{"compound": "Ag2GeHgS3Te", "space_group": "Cm", "method": "r2SCAN+rVV10", "electrons per atom (filled shells, Ag 4d)": 9.8, "band centre from the valence band top (filled shells, Ag 4d) [eV]": -3.72, "electrons per atom (filled shells, Hg 5d)": 10, "band centre from the valence band top (filled shells, Hg 5d) [eV]": -7.14, "electrons per atom (filled shells, Ge 4s)": 1.3, "band centre from the valence band top (filled shells, Ge 4s) [eV]": -10.58}
{"compound": "GaN2V4Zn", "space_group": "P-6m2", "method": "DFT (r2SCAN)", "volume [Å³ per atom]": 11.6}
{"compound": "In8Li4Sr", "space_group": "I4/mmm", "method": "DFT (r2SCAN)", "mean Bader basin volume (Li) [Å³]": 3.8, "mean Bader basin volume (Sr) [Å³]": 21.3, "mean Bader basin volume (In) [Å³]": 32.3}
{"compound": "Ag3GaO8Pd3", "space_group": "C2/m", "method": "DFT (r2SCAN)", "electrons per atom (filled shells, Ag 4d)": 9.7, "band centre from the Fermi level (filled shells, Ag 4d) [eV]": -3.83, "electrons per atom (filled shells, Pd 4d)": 8.1, "band centre from the Fermi level (filled shells, Pd 4d) [eV]": -4.04, "electrons per atom (filled shells, Ga 4s)": 0.5, "band centre from the Fermi level (filled shells, Ga 4s) [eV]": -6.60}
{"compound": "Na3NpSe6Y2", "space_group": "C2/m", "method": "r2SCAN+rVV10 shifted to the HSE06 gap", "theoretical onset above band gap [eV]": 0.20, "onset of direct absorption at 10 per μm [eV]": 2.63, "direct absorption at 589 nm [per μm]": 0.00, "efficiency of an ideal solar cell 0.5 μm thick by direct absorption [%]": 16.6}
{"compound": "BaGaPt2Si", "space_group": "P4/nmm", "method": "DFT (r2SCAN)", "electrons per atom (filled shells, Ba 5p)": 5.9, "band centre from the Fermi level (filled shells, Ba 5p) [eV]": -13.18, "electrons per atom (filled shells, Pt 5d)": 9.1, "band centre from the Fermi level (filled shells, Pt 5d) [eV]": -3.66, "electrons per atom (filled shells, Ga 4s)": 1.4, "band centre from the Fermi level (filled shells, Ga 4s) [eV]": -6.21}
{"compound": "eta-CCo6W6", "method": "DFT (r2SCAN)", "plasma frequency [eV]": 2.51, "rms Fermi velocity [×10⁵ m/s]": 2.00, "resistivity times mean free path [×10⁻¹⁶ Ω m²]": 17.4, "spin polarisation of current [%]": 12}
{"compound": "CuGaSTe", "space_group": "I212121", "method": "DFT (r2SCAN)", "shear modulus [GPa]": 31.3, "Young's modulus [GPa]": 81.2, "Poisson ratio": 0.30, "density [g/cm³]": 5.35, "hydrostatic bulk modulus [GPa]": 66.4, "universal anisotropy index": 0.76}